r2SCAN+U shifted to the HSE06 gap run on La3WO7 (P21/m) finished: static refractive index n(0) = 2.20, ε_∞ = 4.84, real refractive index (589 nm) = 2.30, zero-frequency electronic birefringence Δn(0) = 0.055, Δn(589 nm) = 0.185, direct absorption onset at α = 1 μm⁻¹ = 2.26 eV
r2SCAN+rVV10 shifted to the HSE06 gap run on cobalt niobium telluride CoNbTe2 (P3m1, #156) finished: static refractive index n(0) = 3.99, ε_∞ = 15.9, real refractive index (589 nm) = 4.04, zero-frequency electronic birefringence Δn(0) = 0.663, Δn(589 nm) = 0.891, direct absorption onset at α = 1 μm⁻¹ = 1.26 eV